Ga1 Mg3 Zn2 in P4/mmm, no. 123
functional: r2SCAN
Bader volume averaged over Mg sites: 6.5 Å3
Bader volume averaged over Zn sites: 28.5 Å3
Bader volume averaged over Ga sites: 30.4 Å3

CaNi3PdB in P6/mmm
functional: r2SCAN
Bader volume averaged over Ca sites: 12.4 Å3
Bader volume averaged over Ni sites: 13.2 Å3
Bader volume averaged over Pd sites: 18.6 Å3
Bader volume averaged over B sites: 7.8 Å3